According to PBE, tetragonal I6PbSnTl2 (P4/mmm) (remark: doubtful: it includes the strain energy of another functional's geometry) has a formation energy from the elements of -0.6 eV/atom. According to PET-OMat-S (machine-learned potential), rhombohedral Li2NbO6Ta (R3) (under biaxial strain of +0.75% in the (0001) plane) has a cell volume per atom of 11 Å3/atom. According to PET-OMat-S (machine-learned potential), trigonal AlCoCu (P3m1) has a shear modulus (VRH average) of 52.68 GPa, a modulus of elasticity (Hill average) of 139.5 GPa, a C11 of 209.3 GPa, a C12 of 99.06 GPa, a C13 of 78.69 GPa and a C33 of 261.1 GPa. According to SevenNet-l3i5 (machine-learned potential), tetragonal AsCuSiZr (P4/nmm) has a formation energy from the elements of -0.6 eV/atom.